Crystal & Space group & Functional & Interband ε2 (0.5 eV) & Interband ε2 (0.75 eV) & Interband ε2 (1 eV) & Interband ε2 (1.25 eV) & Interband ε2 (1.5 eV) & Interband ε2 (2 eV) \\
\hline
Y$_6$Ni$_2$Zn & #71 & DFT-r2SCAN & 57 & 49 & 38 & 29 & 26 & 17 \\